According to r2SCAN on HSE06 geometries, C on O's site in monoclinic HfO2 (P21/c) (charge +1, spin 1/2, on the O site with 3 Hf at a mean 2.08 Å, about C1 symmetry, nucleus: Hf with 7 O at 2.04 to 2.24 Å, 3.14 Å from the atom with the most spin) (remark: the isotropic part lacks core polarization) has a ¹⁷⁷Hf isotropic hyperfine parameter a_iso of 26.4 MHz and a ¹⁷⁷Hf anisotropic hyperfine parameter b (A∥ = a + 2b) of 1.64 MHz.